DFT results

Calculations on the Zn_Zr–Zr_Zn double antisite in cubic Zr3Zn3N (Fd-3m, No. 227) (charge: 0) with DFT (r2SCAN) yield a swap energy ΔE_swap for two nearby atoms of 3.26 eV.
Calculations on Mg on the Cu site in hexagonal Y3CuGeS7 (P6_3, No. 173) (in the growth environment that most promotes this defect) with r²SCAN with HSE06 band edges yield a formation energy with the Fermi level at midgap of 0.98 eV.
With r²SCAN+rVV10 with HSE06 band edges, we obtain for O on the S site in orthorhombic strontium trisulfide (Aea2, No. 41) (8b site (0.14, 0.17, 0.64), under growth conditions most favorable to the defect) (remark: further charges may be stable) a defect formation energy at the valence band maximum (q = 0) of 1.14 eV.
Calculations on antisite Hf on the Ca sublattice in monoclinic ordered Sr0.75Ca0.25HfO3 (Pm, No. 6) (in the growth environment that most promotes this defect) with r²SCAN with HSE06 band edges yield a formation energy with the Fermi level at midgap of -1.74 eV.